Computed values

PBE run on ScTeCl, sheet, +1.2% uniaxial strain in its plane, at right angles to a shortest lattice vector finished: ionization potential (IP) = 6.9 eV